Simulation summary

crystal; symmetry; case; theory; remark; Voronoi spin population of the atom [electrons]
diamond cubic Si; Fd3̄m; Fᵢ–Pt_{Si} center, charge 0, spin 1/2, about Cs symmetry, nucleus: Si with 4 Si at 2.36 Å, 5.93 Å from the atom with the most spin, mean of 2 alike; r2SCAN on HSE06 geometries; sensitive to the k-mesh; 0.035